First-principles data

compound	space group	case	functional	remark	density of states within about 0.4 eV of the Fermi level [states/eV per atom]
CuPd2Sc	P4/mmm, #123	-	vdW-DF3-opt2	-	0.427
Nb3B2	P4/mbm, #127	Au_{Nb} (6-fold site), 1 in 18	WC	-	0.385
ordered Sn0.4Si0.2Ge0.4	P1, #1	neutral Sn_{i}, 30-atom cell	DFT-r2SCAN	-	0.154
LaAuBi2	P4/nmm	Lu substituting for La, 1 in 8	DFT-HSE06	-	0.309
Sc4CoPd2Zn	R-3m	-	DFT-PBEsol	-	0.677
PdCoSi4	R-3m, #166	neutral V_{Co}, 24-atom cell	DFT-r2SCAN	-	0.227
Si6C5Ge	Pm	P substituting for C (site 5 of 5), 10% P	rMS-RPBEl	-	0.116
Nb2W2S5Se3	P1	P substituting for Se (site 1 of 3), 1 in 6	DFT-r2SCAN	-	0.496
Al2ZnCu4Sc	P4/mmm, #123	neutral Cu_{Sc}, 32-atom cell	DFT-HSE06	-	0.266
GaZn3Au4Ca2	C222, #21	Ag_{Au} (site 3 of 3), 1 in 12	DFT-HSE06	doubtful: the cells may differ in a second way, such as a distortion that only some of them made, so their differences needn't come from the stated change	0.337
AlCr	Imma, #74	-	DFT (LDA)	-	0.762
Ga3Au4Sb3	P3m1, #156	Zn_{Au} (site 3 of 4), 1 in 12	optPBE-vdW	-	0.374